Compound & Symmetry & Theory & Longitudinal wave velocity of the polycrystalline aggregate [km/s] & Transverse wave speed c$_{T}$ in a polycrystalline solid [km/s] & Debye temperature derived from elastic moduli [K] \\
\hline
Mg$_{2}$ZnCd$_{3}$Se$_{3}$Te$_{3}$ & No. 8 & DFT-PBEsol & 3.586 & 1.745 & 189.0 \\
Ti$_{6}$PtSn & No. 200 & PET-MAD-S 1.6 (machine-learned potential) & 5.067 & 2.606 & 339.5 \\
Ti6PtAg & Pm-3 & PET-OMAD-S (machine-learned potential) & 5.355 & 2.903 & 384.2 \\
MgLaYAl & F-43m & MACE-MPA-0 (machine-learned potential) & 4.581 & 2.662 & 293.2 \\